compound	symmetry	theory	result
NiRhTe4	No. 12	r²SCAN+rVV10	states at the Fermi level per eV per atom of its element (Ni 3d) 0.29; states at the Fermi level per eV per atom of its element (Rh 4d) 0.23; states at the Fermi level per eV per atom of its element (Te 5s) 0.015; states at the Fermi level per eV per atom of its element (Te 5p) 0.38
Na8EuSn6	P21/m	r²SCAN	states at the Fermi level per eV per atom of its element (Eu 5d) 0.20; states at the Fermi level per eV per atom of its element (Eu 4f) 0.39; states at the Fermi level per eV per atom of its element (Sn 5s) 0.025; states at the Fermi level per eV per atom of its element (Sn 5p) 0.24